First-principles data

| Compound | Space group | System | Theory | Remark | Result |
|---|---|---|---|---|---|
| InGa3PSb3 | P3m1 | +2% uniaxial strain along [0001], other dimensions held | DFT (r2SCAN) | - | E(ε) − E(0) 4.235 meV atom⁻¹; uniaxial stress (+ tensile, − compressive) 2.374 GPa |
| AcZn2PN4 | I-42m | (100)-plane biaxial strain: +1.5% | DFT (r2SCAN) | - | E(ε) − E(0) 3.849 meV atom⁻¹; average in-plane stress (tensile positive) 3.200 GPa |
| Mg3CdTeS3 | R3m | +1% uniaxial strain along [11-20], other dimensions held | DFT (PBEsol) | - | E(ε) − E(0) 0.608 meV atom⁻¹; uniaxial stress (+ tensile, − compressive) 0.764 GPa |
| GeSi7 | Cm | (001)-plane biaxial strain: -0.8% | PET-OMAD-S (machine-learned potential) | - | E(ε) − E(0) 1.206 meV atom⁻¹; average in-plane stress (tensile positive) -1.234 GPa |
| HfSn4S6Se4 | P3m1 | +1.5% (0001) biaxial strain, out-of-plane dimension fixed | r²SCAN+D3(BJ)-ATM | - | E(ε) − E(0) 5.227 meV atom⁻¹; average in-plane stress (tensile positive) 2.220 GPa |
| BeHF | I212121 | (100)-plane biaxial strain: -1% | MS1 | - | E(ε) − E(0) 0.865 meV atom⁻¹; average in-plane stress (tensile positive) -0.691 GPa |
| Cs2K2Mg4SbAs3 | I4mm | (001)-plane biaxial strain: +0.75% | DFT (r2SCAN) | - | E(ε) − E(0) 0.572 meV atom⁻¹; average in-plane stress (tensile positive) 0.392 GPa |
| SrLa2SnO6 | R-3 | [11-20] axis strained uniaxially by -1.5% | WC | - | E(ε) − E(0) 1.663 meV atom⁻¹; uniaxial stress (+ tensile, − compressive) -2.213 GPa |
| ZrGeO4 | I41/amd | (001)-plane biaxial strain: -1% | optPBE-vdW | - | E(ε) − E(0) 2.734 meV atom⁻¹; average in-plane stress (tensile positive) -3.361 GPa |
| D019 WCo3 | - | -3% (0001) biaxial strain, out-of-plane dimension fixed | hybrid DFT (HSE06) | doubtful | E(ε) − E(0) 48.95 meV atom⁻¹; average in-plane stress (tensile positive) -24.56 GPa |
| Al4GaN5 | Immm | -3.6% (001) biaxial strain, out-of-plane dimension fixed | DFT (PBEsol) | - | E(ε) − E(0) 51.03 meV atom⁻¹; average in-plane stress (tensile positive) -28.91 GPa |
| Ba2AlNbO6 | Fm-3m | +3% uniaxial strain along [111], other dimensions held | MACE-MPA-0 (machine-learned potential) | - | E(ε) − E(0) 10.84 meV atom⁻¹; uniaxial stress (+ tensile, − compressive) 8.518 GPa |
| InAlSb2 | R3m | [11-20] axis strained uniaxially by +1.6% | optB86b-vdW | - | E(ε) − E(0) 1.548 meV atom⁻¹; uniaxial stress (+ tensile, − compressive) 0.955 GPa |
| fergusonite LuNbO4 | C2/c | +1.6% uniaxial strain along [100] | DFT (PBEsol) | - | E(ε) − E(0) 1.154 meV atom⁻¹; uniaxial stress (+ tensile, − compressive) 1.854 GPa |
| HgZn2SeTe2 | Imm2 | +0.5% uniaxial strain along [010] | DFT (PBEsol) | - | E(ε) − E(0) 0.126 meV atom⁻¹; uniaxial stress (+ tensile, − compressive) 0.287 GPa |
| Mg4SeTe3 | R3m | (0001)-plane biaxial strain: -2.4% | PBEsol+D3 | - | E(ε) − E(0) 7.311 meV atom⁻¹; average in-plane stress (tensile positive) -1.689 GPa |
| SnSi3 | Imm2 | -1.6% uniaxial strain along [001] | mBEEF | - | E(ε) − E(0) 2.666 meV atom⁻¹; uniaxial stress (+ tensile, − compressive) -2.305 GPa |
| 27R-SiC | R3m | +2% uniaxial strain along [0001], other dimensions held | GFN1-xTB (tight binding) | - | E(ε) − E(0) 6.189 meV atom⁻¹; uniaxial stress (+ tensile, − compressive) 8.640 GPa |
| Cu2HgSiSeS2Te | Cm | uniaxial [100] strain of -1.5%, laterally clamped | SevenNet-l3i5 (machine-learned potential) | - | E(ε) − E(0) 1.700 meV atom⁻¹; uniaxial stress (+ tensile, − compressive) -1.601 GPa |
| Ag2BiAsO6 | C2 | [100] axis strained uniaxially by -1.2% | r²SCAN+SOC | - | E(ε) − E(0) 0.887 meV atom⁻¹; uniaxial stress (+ tensile, − compressive) -1.689 GPa |
| Mg3BN3 | P4/mmm | (001)-plane biaxial strain: -2% | DFT (LDA) | - | E(ε) − E(0) 9.059 meV atom⁻¹; average in-plane stress (tensile positive) -6.814 GPa |
| CaB2HfO6 | R-3c | (0001)-plane biaxial strain: -3.6% | DFT (PBEsol) | - | E(ε) − E(0) 23.48 meV atom⁻¹; average in-plane stress (tensile positive) -9.434 GPa |
| rock-salt TaC | Fm-3m | +4.5% uniaxial strain along [110] | hybrid DFT (HSE06) | doubtful | E(ε) − E(0) 34.45 meV atom⁻¹ |
| Al4S4TeSe | Cm | (100)-plane biaxial strain: -3% | rVV10 | - | E(ε) − E(0) 18.63 meV atom⁻¹; average in-plane stress (tensile positive) -4.344 GPa |
| MgZnSe2 | P-4m2 | +2.25% (001) biaxial strain, out-of-plane dimension fixed | mBEEF | - | E(ε) − E(0) 11.79 meV atom⁻¹; average in-plane stress (tensile positive) 2.905 GPa |
| Na2Pd3O4 | Immm | [001] axis strained uniaxially by +1% | optPBE-vdW | - | E(ε) − E(0) 0.305 meV atom⁻¹; uniaxial stress (+ tensile, − compressive) 1.008 GPa |
| NiPt | R-3m | (10-10)-plane biaxial strain: +0.75% | EAM (force field) | - | E(ε) − E(0) 1.146 meV atom⁻¹; average in-plane stress (tensile positive) 1.921 GPa |
| HfS3 | P21/m | [100] axis strained uniaxially by +3% | PET-OMat-S+D3(BJ) (machine-learned potential) | - | E(ε) − E(0) 5.918 meV atom⁻¹; uniaxial stress (+ tensile, − compressive) 3.037 GPa |
| MgZnO2 | P3m1 | [0001] axis strained uniaxially by +4.5% | DFT (r2SCAN) | - | E(ε) − E(0) 9.722 meV atom⁻¹; uniaxial stress (+ tensile, − compressive) 6.472 GPa |
| InGaN2 | I-42d | +1% biaxial strain in the (001) plane | CHGNet 0.3.0 (machine-learned potential) | - | E(ε) − E(0) 0.750 meV atom⁻¹; average in-plane stress (tensile positive) 0.869 GPa |
| rhombohedral InSe | - | (0001)-plane biaxial strain: -3% | r²SCAN+D3(BJ) | - | E(ε) − E(0) 15.44 meV atom⁻¹; average in-plane stress (tensile positive) -2.892 GPa |
| delafossite YCuO2 | R-3m | +1.5% shear strain between [11-20] and [1-100] | DFT (PBEsol) | - | E(ε) − E(0) 0.649 meV atom⁻¹; shear stress 0.907 GPa |